Task: estimate the HSE result for Li2MgTiO4 [C2].
Answer: magnetization M 0.00 Bohr magnetons per atom